Computed values

| Formula | System | Functional | Average nearest-neighbor distance [Å] | Distance between the outermost atomic planes [Å] | Minimum first-shell distance around Se [Å] | Maximum first-shell bond length around selenium [Å] | in-plane lateral strain [%] |
|---|---|---|---|---|---|---|---|
| Hf₃Se₅Te | two-dimensional (2D) nanosheet, +0.8% uniaxial strain along a shortest lattice vector | PBE | 2.706 | 3.400 | 2.679 | 2.692 | -0.149 |